Calculated properties

gaseous CI3, name: triiodomethyl radical by binary-encounter-Bethe (BEB) theory on G0W0 levels//ωB97X-D3(BJ) (remark: not checked against measurements) -> total electron-impact ionization cross section at 50 eV 18.7 Å², total electron-impact ionization cross section at 70 eV 18.3 Å², total electron-impact ionization cross section at 100 eV 16.7 Å², total electron-impact ionization cross section at 200 eV 12.1 Å², total electron-impact ionization cross section at 500 eV 6.62 Å², total electron-impact ionization cross section at 1000 eV 3.90 Å²
gaseous Mo(CO)3(CNMe), name: tricarbonyl(methyl isocyanide)molybdenum by binary-encounter-Bethe (BEB) theory on G0W0 levels//ωB97X-D3(BJ) (remark: not checked against measurements) -> total electron-impact ionization cross section at 50 eV 22.0 Å², total electron-impact ionization cross section at 70 eV 23.5 Å², total electron-impact ionization cross section at 100 eV 23.2 Å², total electron-impact ionization cross section at 200 eV 18.9 Å², total electron-impact ionization cross section at 500 eV 11.4 Å², total electron-impact ionization cross section at 1000 eV 6.95 Å²